DFT results

formula & theory & remark & energy of formation of a Rh self-interstitial [eV] \\
\hline
Rh self-diffusion along the Σ5 (001) twist grain boundary in fcc Rh & DFT-PBEsol & the same calculation in r2SCAN missed its lab check; may depend on the cell's width & 1.78 \\